{"compound": "initially clean m-HfO2(001) after O → 2 Br exchange at 0.9 O/nm² (rearranged structure)", "system": "reaction O(surface) + Br2(g) → 2 Br(surface) + 1/2 O2(g), 1.05 nm² cell", "method": "RPBE//r²SCAN+rVV10", "remark": "not checked against measurements", "mean reaction energy (from zero up to this coverage) [eV]": -0.62}
{"compound": "initially bare Cu(110), after adsorbing 2.8 S per nm²", "system": "reaction S(g) → S(surface), 0.72 nm² cell", "method": "r²SCAN+rVV10", "remark": "this method missed its lab check", "mean reaction energy (from zero up to this coverage) [eV]": -5.22}